Calculated properties

| Formula | Symmetry | Case | Theory | Remark | Result |
|---|---|---|---|---|---|
| Sn5SiGe6 | P31m, No. 157 | biaxially strained by -1% in the (0001) plane | PW91 | - | atomic volume 28.1 Å^3/atom |
| Sr2HfRuO6 | P4/mmm, No. 123 | biaxially strained by -0.8% in the (100) plane | GGA-PBE | doubtful | average DOS within approximately ±0.2 eV of the Fermi level 0.250 states/eV per atom; electron spin polarization in an energy window around E_F -54.65 %; max. atomic spin moment m_s 1.380 μB; elastic strain energy 1.858 meV per atom |
| InGa2N3 | R3, No. 146 | biaxially strained by +1.2% in the (0001) plane | GGA-PBE | - | effective mass of electrons 0.08 m0 |
| PbCdSe2 | P3m1, No. 156 | P = 2 GPa | GGA-PBE | doubtful | hole effective mass (harmonic mean over directions) 0.612 m0 |
| CaCeFe2O6 | R32 | - | GGA-PBEsol | doubtful | average DOS within approximately ±0.2 eV of the Fermi level 0.846 states/eV per atom; electron spin polarization in an energy window around E_F -68.48 % |
| In2NAs | R3m | -1% biaxial strain in the (0001) plane | PET-OMat-S (machine-learned potential) | - | atomic volume 22.0 Å^3/atom |
| ordered In0.5Ga0.5S0.25Se0.75 | P3m1, No. 156 | - | PBE+D3(BJ) | - | elastic constant C13 11.00 GPa; elastic constant C33 37.51 GPa; elastic constant C44 8.85 GPa |
| Zn3GeSe4 | - | sheet | GGA-PBE | - | mean distance to the closest neighbouring atom 2.555 Å; distance between the outermost atomic planes 1.422 Å; unit-cell parameter a 7.096 Å; average of the 4 shortest interatomic distances from the Zn site 2.532 Å |
| BaPbZr2O6 | I4mm | - | revTPSS | doubtful | hole effective mass (harmonic mean over directions) 1.098 m0 |
| SrMnNO2 | P4/mmm, No. 123 | - | AM05 | - | formation energy -1.64 eV per atom |
| LiCuAg6O4 | C2 | - | GGA-PBE | - | formation energy -0.36 eV per atom |
| ordered In0.75Ga0.25Te0.25Se0.75 | P3m1, No. 156 | +2% strain along the [11-20] axis, no transverse cell relaxation | MACE-MPA-0+D3(BJ) (machine-learned potential) | - | elastic strain energy 2.390 meV per atom; uniaxial stress (tension positive) 1.249 GPa |